According to transition-state theory on r2SCAN+rVV10, the reaction Ru(tmm)(CO)2* + H2 → RuH(CO)2(tmm·H)* (and then RuC6H8O2 leaves to the gas) on amorphous HfO2 with 6.7 OH per nm², carrying the product of Ru(tmm)(CO)3 → Ru(tmm)(CO)2* + CO (10 Pa gas pressure, 1.19 nm² cell) (remark: not checked against measurements; an upper limit; one patch of a glass that a learned potential made) has a log10 of the site-normalised net rate (s⁻¹) at 150 °C, parallel reactions not considered of -4.2, a log10 of the site-normalised net rate (s⁻¹) at 250 °C, parallel reactions not considered of -2.6, a log10 of the site-normalised net rate (s⁻¹) at 350 °C, parallel reactions not considered of -1.6 and a log10 of the site-normalised net rate (s⁻¹) at 450 °C, parallel reactions not considered of -0.8.